Computed values

rhombohedral BaNi₄O₈ (R3̄m) was studied in r²SCAN+U, where its crystal density equals 4.68 g/cm^3 and its E_hull (compound itself excluded from the hull) equals 48 meV/atom.
Ca2Ag2Hg (C2/m) was studied in r²SCAN+rVV10, where its crystal density equals 6.90 g/cm^3, its E_hull (compound itself excluded from the hull) equals 21 meV/atom, its cohesive energy (E_coh) equals 2.68 eV/atom and its DOS(EF) equals 0.45 per eV per atom.
tetragonal Ca₂NiAl₄Sn₂ (I4/mmm) was studied in r2SCAN meta-GGA, where its crystal density equals 4.23 g/cm^3, its E_hull (compound itself excluded from the hull) equals 21 meV/atom, its cohesive energy (E_coh) equals 3.80 eV/atom and its DOS(EF) equals 0.34 per eV per atom.
Within r²SCAN+U, monoclinic Mn₁₃Ga₄Ge₂Sb₂O₂₈ (C2/m) is found to have a crystal density of 5.12 g/cm^3 and an E_hull (compound itself excluded from the hull) of -21 meV/atom.